Calculated properties

We ran HSE06@PBE on a nanosheet of PbO (lead(II) oxide) (-3% in-plane uniaxial strain perpendicular to the shortest lattice vector) and found that its CBM depth below vacuum is 1.84 eV.